Within HSE, aluminum on the silicon site in 4H-SiC (4H polytype, charge 0, spin 1/2, on the hexagonal site of Si, about C1 symmetry, nucleus: Si with 4 C at 1.86 to 1.90 Å, 1.86 Å from the atom with the most spin) (remark: the cell is far too small for this state; sensitive to the k-mesh; rough, as it's sensitive to the k-mesh; the isotropic part lacks core polarization) is found to have a weakest principal silicon-29 hyperfine coupling of 12.0 MHz, a ²⁹Si A-tensor principal component of second-largest magnitude of 16.5 MHz and a ²⁹Si A-tensor eigenvalue of greatest magnitude of 17.1 MHz. Oxygen on the nitrogen site in β-Si₃N₄ (charge -2, spin 1/2, on the N site with 3 Si at a mean 1.74 Å, about C1 symmetry, nucleus: Si with 1 O at 1.65 Å and 3 N at 1.75 to 1.82 Å, with the most spin) was studied in HSE (remark: this charge is never the stable one; the isotropic part lacks core polarization), where its weakest principal silicon-29 hyperfine coupling equals -241 MHz, its ²⁹Si A-tensor principal component of second-largest magnitude equals -243 MHz and its ²⁹Si A-tensor eigenvalue of greatest magnitude equals -319 MHz. Ge on Si's site next to interstitial Co in diamond cubic Si (Fd-3m) (charge +1, spin 1, about C2v symmetry, nucleus: Si with 4 Si at 2.35 to 2.39 Å and 1 Co at 2.42 Å, 2.42 Å from the atom with the most spin, mean of 2 alike) was studied in HSE (remark: the isotropic part lacks core polarization), where its weakest principal silicon-29 hyperfine coupling equals -3.95 MHz, its ²⁹Si A-tensor principal component of second-largest magnitude equals -7.14 MHz and its ²⁹Si A-tensor eigenvalue of greatest magnitude equals -7.23 MHz. Hydrogen at an interstitial site paired with the oxygen self-interstitial in alpha-quartz SiO₂ (charge 0, spin 1/2, about C1 symmetry, nucleus: Si with 4 O at 1.60 to 1.61 Å, 2.9 Å from the atom with the most spin) was studied in HSE (remark: the isotropic part lacks core polarization), where its weakest principal silicon-29 hyperfine coupling equals 1.01 MHz, its ²⁹Si A-tensor principal component of second-largest magnitude equals 2.57 MHz and its ²⁹Si A-tensor eigenvalue of greatest magnitude equals 2.75 MHz. Silicon on the gallium site paired with the oxygen self-interstitial in InGaZnO₄ (P2/m, no. 10) (Ga and Zn ordered in rows, charge 0, spin 1/2, about C1 symmetry, nucleus: Si with 5 O at 1.70 to 1.74 Å, part of the defect, 1.7 Å from the atom with the most spin) was studied in HSE (remark: this charge is never the stable one; the isotropic part lacks core polarization), where its weakest principal silicon-29 hyperfine coupling equals 31.5 MHz, its ²⁹Si A-tensor principal component of second-largest magnitude equals 32.6 MHz and its ²⁹Si A-tensor eigenvalue of greatest magnitude equals 34.1 MHz. Within HSE, a vacant silicon site in zinc-blende Si₀.₅Ge₀.₅ (F4̄3m, no. 216) (an ordered alloy, charge +1, spin 1/2, about C3v symmetry, nucleus: Si with 4 Ge at 2.40 to 2.41 Å, 9.82 Å from the atom with the most spin, mean of 3 alike) (remark: sensitive to the k-mesh; rough, as it's sensitive to the k-mesh; the isotropic part lacks core polarization) is found to have a weakest principal silicon-29 hyperfine coupling of -1.09 MHz, a ²⁹Si A-tensor principal component of second-largest magnitude of -1.13 MHz and a ²⁹Si A-tensor eigenvalue of greatest magnitude of -3.58 MHz. Within HSE, carbon on the oxygen site paired with silicon on the hafnium site in monoclinic HfO₂ (P2₁/c, no. 14) (charge +3, spin 1/2, on the O site with 3 Hf at a mean 2.08 Å, about C1 symmetry, nucleus: Si with 4 O at 1.71 to 1.83 Å and 1 C at 1.84 Å, part of the defect, 1.84 Å from the atom with the most spin) (remark: the isotropic part lacks core polarization) is found to have a weakest principal silicon-29 hyperfine coupling of -50.9 MHz, a ²⁹Si A-tensor principal component of second-largest magnitude of -53.3 MHz and a ²⁹Si A-tensor eigenvalue of greatest magnitude of -69.8 MHz.